First-principles data

Compound  Space group  Functional  Lowest optical phonon at the zone centre (negative if imaginary) [cm⁻¹]
BiPtBaO6  No. 149  DFT (r2SCAN)  88.98